DFT results

According to r2SCAN meta-GGA, Cu3Ag in C2/m has a reflectance (450 nm) of 58 %, a reflectance (550 nm) of 67 %, a reflectance (633 nm) of 76 % and a reflectance (650 nm) of 79 %.

At the r2SCAN meta-GGA level, SnSiP$_{3}$ in Pnma shows a reflectance (450 nm) of 42 %, a reflectance (550 nm) of 40 %, a reflectance (633 nm) of 45 % and a reflectance (650 nm) of 45 %.

At the r2SCAN meta-GGA level, V$_{5}$Co in Cmmm shows a reflectance (450 nm) of 54 %, a reflectance (550 nm) of 59 %, a reflectance (633 nm) of 62 % and a reflectance (650 nm) of 62 %.

At the r2SCAN meta-GGA level, Ti$_{4}$PtN$_{2}$ in Cmcm shows a reflectance (450 nm) of 49 %, a reflectance (550 nm) of 50 %, a reflectance (633 nm) of 56 % and a reflectance (650 nm) of 56 %.

At the r2SCAN meta-GGA level, La$_{4}$RhSn in C2/c shows a reflectance (450 nm) of 49 %, a reflectance (550 nm) of 53 %, a reflectance (633 nm) of 56 % and a reflectance (650 nm) of 56 %.

According to r2SCAN meta-GGA, Th$_{2}$TlH$_{4}$ in I4/mcm has a reflectance (450 nm) of 48 %, a reflectance (550 nm) of 55 %, a reflectance (633 nm) of 56 % and a reflectance (650 nm) of 56 %.

At the r2SCAN meta-GGA level, ThCoSn in P$\bar{6}$2m shows a reflectance (450 nm) of 56 %, a reflectance (550 nm) of 53 %, a reflectance (633 nm) of 55 % and a reflectance (650 nm) of 55 %.

At the r2SCAN meta-GGA level, CaLaNiPd in Amm2 shows a reflectance (450 nm) of 51 %, a reflectance (550 nm) of 53 %, a reflectance (633 nm) of 51 % and a reflectance (650 nm) of 50 %.

According to r2SCAN+rVV10, SrTa$_{3}$Se$_{6}$ in P6$_{3}$/mcm has a reflectance (450 nm) of 34 %, a reflectance (550 nm) of 34 %, a reflectance (633 nm) of 33 % and a reflectance (650 nm) of 33 %.

At the r2SCAN+rVV10 level, PtIrTe$_{3}$ in R$\bar{3}$m shows a reflectance (450 nm) of 51 %, a reflectance (550 nm) of 49 %, a reflectance (633 nm) of 50 % and a reflectance (650 nm) of 50 %.

At the r2SCAN meta-GGA level, Pt$_{7}$ZnBi$_{2}$P$_{2}$ in I4/mmm shows a reflectance (450 nm) of 62 %, a reflectance (550 nm) of 64 %, a reflectance (633 nm) of 64 % and a reflectance (650 nm) of 64 %.

According to r2SCAN meta-GGA, CoIr$_{2}$ in P$\bar{3}$m1 has a reflectance (450 nm) of 69 %, a reflectance (550 nm) of 72 %, a reflectance (633 nm) of 78 % and a reflectance (650 nm) of 79 %.

At the r2SCAN meta-GGA level, Sc$_{4}$Ni$_{2}$InSi$_{4}$ in C2/m shows a reflectance (450 nm) of 45 %, a reflectance (550 nm) of 48 %, a reflectance (633 nm) of 52 % and a reflectance (650 nm) of 52 %.

At the r2SCAN meta-GGA level, Sr$_{2}$NiRh$_{3}$Sn$_{4}$ in P$\bar{4}$m2 shows a reflectance (450 nm) of 46 %, a reflectance (550 nm) of 57 %, a reflectance (633 nm) of 60 % and a reflectance (650 nm) of 60 %.

According to r2SCAN meta-GGA, RhPt$_{2}$Zn$_{3}$ in P4/mmm has a reflectance (450 nm) of 51 %, a reflectance (550 nm) of 59 %, a reflectance (633 nm) of 59 % and a reflectance (650 nm) of 59 %.

At the r2SCAN meta-GGA level, Ca8Mg in I4/mmm shows a reflectance (450 nm) of 70 %, a reflectance (550 nm) of 78 %, a reflectance (633 nm) of 79 % and a reflectance (650 nm) of 79 %.

According to r2SCAN meta-GGA, TaNbP$_{2}$ in Imm2 has a reflectance (450 nm) of 45 %, a reflectance (550 nm) of 49 %, a reflectance (633 nm) of 49 % and a reflectance (650 nm) of 49 %.

According to r2SCAN meta-GGA, Ti$_{4}$MoC$_{5}$ in R$\bar{3}$m has a reflectance (450 nm) of 47 %, a reflectance (550 nm) of 44 %, a reflectance (633 nm) of 42 % and a reflectance (650 nm) of 42 %.

At the r2SCAN meta-GGA level, NiPd$_{5}$Al$_{6}$ in Immm shows a reflectance (450 nm) of 34 %, a reflectance (550 nm) of 30 %, a reflectance (633 nm) of 69 % and a reflectance (650 nm) of 74 %.

At the r2SCAN meta-GGA level, Nb$_{3}$SnB$_{2}$ in P6$_{3}$/mmc shows a reflectance (450 nm) of 46 %, a reflectance (550 nm) of 50 %, a reflectance (633 nm) of 50 % and a reflectance (650 nm) of 50 %.

According to r2SCAN meta-GGA, CaMgZn in P$\bar{6}$2m has a reflectance (450 nm) of 72 %, a reflectance (550 nm) of 69 %, a reflectance (633 nm) of 66 % and a reflectance (650 nm) of 67 %.

At the r2SCAN meta-GGA level, CaPd2Sn in Pmmn shows a reflectance (450 nm) of 42 %, a reflectance (550 nm) of 53 %, a reflectance (633 nm) of 64 % and a reflectance (650 nm) of 65 %.

At the r2SCAN meta-GGA level, CaZn$_{11}$ in I4$_{1}$/amd shows a reflectance (450 nm) of 74 %, a reflectance (550 nm) of 76 %, a reflectance (633 nm) of 72 % and a reflectance (650 nm) of 72 %.

At the r2SCAN meta-GGA level, HfPd$_{4}$Pt$_{4}$ in I4/mmm shows a reflectance (450 nm) of 55 %, a reflectance (550 nm) of 58 %, a reflectance (633 nm) of 61 % and a reflectance (650 nm) of 61 %.